Calculated properties

InAlTe$_2$ [I4/mcm] | DFT-LDA (remark: doubtful: it includes the strain energy of another functional's geometry) | heat of formation -0.31 eV per atom
LiAu$_4$Sn [F-43m] | MS0 (remark: doubtful: it includes the strain energy of another functional's geometry) | heat of formation -0.22 eV per atom
C$_6$H$_9$InF$_3$NO [P2$_1$/c] | r²SCAN+D4 (remark: doubtful: it includes the strain energy of another functional's geometry) | heat of formation -0.70 eV per atom
NbS$_2$ [Pa-3] | rVV10 | heat of formation -0.81 eV per atom; vs experimental value: NbS2 (phase not stated): formation enthalpy = -356 kJ/mol (298.15 K)